formula & system & method & remark & ¹¹⁵In quadrupolar coupling constant C_Q [MHz] & electric field gradient asymmetry parameter \\
\hline
low-density amorphous InGaZnO₄ (5.24 g/cm³) & In atom (bonded to 5 O; 3.00 Å from the defect) at an O vacancy holding two H (charge 0; as two H on metals; the missing O was bonded to 2 Ga and 1 Zn; nearest metals Zn at 1.7 Å, Ga at 2.0 Å, Ga at 2.7 Å, Zn at 2.8 Å and Zn at 3.5 Å) & DFT (r2SCAN) & such values missed their lab check, which had only other elements; a learned potential made the glass; includes a lasting rearrangement of the glass & 231 & 0.61 \\